With r²SCAN on HSE06 geometries, we obtain for hafnium on the magnesium site in rock-salt magnesium oxide (charge +1, spin 1/2, about D4h symmetry, nucleus: O with 6 Mg at 2.08 to 2.11 Å, 4.71 Å from the atom with the most spin, mean of 8 alike) an e²qQ/h for ¹⁷O of 0.14 MHz and a spin-up minus spin-down electron count in the atom's Voronoi cell of 0.001 electrons.

With BEEF-vdW on rev-vdW-DF2 geometries, we obtain for an ordered monolayer of the carboxylic acid C19H38O2 (R-COOH → RCOO* + H*, R = octadecyl, H* on a surface anion) on uncoated GaN(10-10) substrate (3.04 molecules per nm², 1 per cell) (remark: this kind of calculation missed its lab check; such changes were mostly too negative) a work function change upon coating (vacuum level shift, no band bending) of -1.19 eV.

With LAK on r²SCAN geometries, we obtain for a Zn atom (bonded to 4 O at 1.91 to 2.08 Å) in amorphous Ga-Zn-O with Ga:Zn = 1:5 (defect-free, quenched sample 7) (remark: such values missed their lab check; a learned potential made the glass) a ⁶⁷Zn quadrupolar coupling constant C_Q of -24.8 MHz.

Calculations on Si-Si bond cleavage in SiH(SiH3)2-SiH3 (a cluster model of silicon) by HF2⁻ in aqueous solution (6 further explicit waters, etchant at 1 mol/L, associative path) with ωB97M-V/C-PCM//B3LYP-D4 (remark: this method missed its lab check; no saddle was found, so a constrained structure stands in for it) yield a free energy of the Si–Si cleavage transition state TS2 at 25 °C relative to the reactants at infinite separation of 125.7 kJ mol⁻¹.